formula  symmetry  method  result
Ti6FeS2  P-62m  r2SCAN  orbital-resolved DOS at EF for Ti 3d (eV⁻¹ per Ti atom) 0.82; orbital-resolved DOS at EF for Fe 3d (eV⁻¹ per Fe atom) 0.60; orbital-resolved DOS at EF for S 3p (eV⁻¹ per S atom) 0.035
Mg6Sn5Bi  Immm  r2SCAN  plasma energy ħω_p 8.42 eV; Fermi-surface rms average of vF 13.0 ×10⁵ m/s; ρλ 9.33 ×10⁻¹⁶ Ω m²; minimum plasma frequency 6.72 eV; plasma frequency along the direction where it is highest 9.41 eV; ρλ product along the best axis 7.82 ×10⁻¹⁶ Ω m²